Computed values

Calculations on Sn$_{\mathrm{Cu}}$ in stannite Cu$_{2}$CdSnSe$_{4}$ (space group I$\bar{4}$2m) with HSE06 (remark: further charges may be stable) yield a charge-state transition level (+3/+2) referenced to the VBM of 0.07 eV, a charge-state transition level (+3/+2) under the CBM of 0.54 eV, a charge-state transition level (+2/+1) referenced to the VBM of 0.19 eV, a charge-state transition level (+2/+1) under the CBM of 0.42 eV, a charge-state transition level (+1/0) referenced to the VBM of 0.61 eV and a charge-state transition level (+1/0) under the CBM of 0.00 eV.
Calculations on Sc$_{3}$Pt$_{2}$AuIn$_{3}$ (space group P$\bar{6}$2m) with r2SCAN yield a principal component of the electric field gradient at the gold site of 23.0 ×10²¹ V/m², an Au-site field-gradient asymmetry parameter of 0.00, a magnitude of the Au quadrupole coupling constant of 304 MHz and a highest-frequency Au NQR line of 152 MHz.
With r2SCAN+rVV10 with HSE06 band edges, we obtain for Fm-3m PbS(100) on Amm2 La4O4Se3(100) (remark: this method missed its lab check) an E$_{c}$(PbS) - E$_{c}$(La$_{4}$O$_{4}$Se$_{3}$) of -0.76 eV.
With r2SCAN, we obtain for the 193Ir Mössbauer spectrum of TiIrAu (space group C2/m) an Ir quadrupole splitting of -2.36 mm/s, a principal component of the electric field gradient at the iridium site of -15.3 ×10²¹ V/m² and an Ir-site field-gradient asymmetry parameter of 0.06.